Simulation summary

We ran PBE+D3(BJ) on rhombohedral GeCrTe₃ (R3̄) (+1% isotropic strain within the (0001) plane) and found that its lattice strain perpendicular to the (0001) planes is -1.498 %.